r2SCAN predicts that LiBiZn7Sn3O16 [P2] has a shear modulus G of 60 GPa and a modulus of elasticity in tension of 158 GPa.
r²SCAN+rVV10 predicts that W4SiTe8 [F-43m, No. 216] has a shear modulus G of 49 GPa and a modulus of elasticity in tension of 121 GPa.
r²SCAN+rVV10 predicts that Hf9PdZn3Pb [P4mm] has a shear modulus G of 46 GPa and a modulus of elasticity in tension of 122 GPa.
r2SCAN gives Li4Zr4O3 [R-3m, No. 166] a shear modulus G of 60 GPa and a modulus of elasticity in tension of 151 GPa.